[DFT-HSE06] an O vacancy with added S near the interface of amorphous SiO2 on amorphous InGaZnO4, 1.6 Å into the amorphous SiO2 from interface 1 (remark: one site in one model; this method missed its lab check): E_t − E_v (+2/0), a-InGaZnO4 = 0.97 eV